Ir(111) + 5.2 Cl/nm² (adsorbed on the bare surface), in-plane supercell area: 0.76 nm2 / r²SCAN+rVV10 / initial mean Bader charge of surface Ir later bonded to 1 added Cl -0.07 e / avg. Bader partial charge, surface Ir carrying 1 added Cl, after modification 0.07 e / initial mean bond distance to back-bonded Ir neighbours, intact bonds, for surface Ir that takes up 1 added Cl 2.699 Å / mean Ir–Ir back-bond length after modification, intact back bonds of surface Ir bonded to 1 added Cl 2.697 Å
clean Ru(0001), reaction [C6H17NSi2]H* + Ru(EtCp)2 → [C6H17NSi2]Ru(EtCp)* + EtCpH (Ru(EtCp)2 = bis(ethylcyclopentadienyl)ruthenium) at a full inhibitor layer of hexamethyldisilazane (bound by SiMe3(NHSiMe3) → Si2C6H18N* + ½ H2; 1.9 per nm²), less one molecule per cell,, 1.57 nm² periodic slab model / r²SCAN+rVV10 (remark: other bonds change too) / Bader charge of the reacting N atom at the transition state -2.02 e / Bader charge of the reacting H atom at the transition state 0.30 e / Bader charge of the reacting Ru atom at the transition state 0.78 e / Bader charge of the reacting C atom at the transition state -0.17 e
gas-phase dissociative ionization e⁻ + SiMe2(NHMe) → SiMe(NHMe)⁺ + CH3 + 2 e⁻ / r²SCAN-D4//ωB97X-D3(BJ) (remark: not checked against measurements) / thermochemical threshold at 0 K 9.58 eV
Cl atom transfer from adsorbed SiCl2OCH3 to the Si-terminated TaSi2(10-12) surface, leaving SiClOCH3* / RPBE//rev-vdW-DF2 (remark: the surface itself rearranges) / transition-state energy relative to the adsorbed reactant 0.78 eV
a-Al2O3 (7.2 OH/nm²), C atom (bonded to H and 2 O) of intact adsorbed HCOOH, adsorption density 0.90 nm⁻² / PBEsol ΔSCF on r²SCAN+rVV10 geometries (remark: not checked against measurements; one small patch, and a learned potential made the glass; the surface is metastable, as it has a lower form; at best metastable, as a reacted form is lower; less sure, as electrons probably drifted into a level that the hole pulls down) / ΔEb(C 1s) relative to the C site with bonds to H and 2 O in an isolated HCOOH molecule -0.82 eV
a-In-Ga-Zn-O (In:Ga:Zn = 3:1:1) containing an F_i defect, fluoride site in the -1 state, F bound to 2 In (2.11, 2.30 Å), EF at the CB edge, ref. ½F2 / HSE06 (remark: a learned potential made the glass; not checked against measurements; one site in one model) / E_form, charge state -1 -2.61 eV
amorphous InGaZnO4 with 6.9 OH per nm², C atom (bonded to H and 2 C, and to In of the surface) of intact adsorbed MgCp2, coverage 0.86 per nm² / HSE06 ΔSCF on r²SCAN+rVV10 geometries (remark: not checked against measurements; one small patch, and a learned potential made the glass; the surface is metastable, as it has a lower form; partly dissociated, with a bond stretched by over 18%; a bond of the surface opens) / C 1s binding energy shift relative to C bonded to H, 2 C and Mg in gas-phase MgCp2 -0.93 eV
diamond cubic silicon, nearest-neighbor O(i)–O(i) pair, charge 0, Cs symmetry, local vibrational mode: the 2nd highest of 4, an asymmetric Si-O-Si stretch / HSE06 at r²SCAN's lattice / ω_harm (64-site cell, 1 k-point) 1016 cm^-1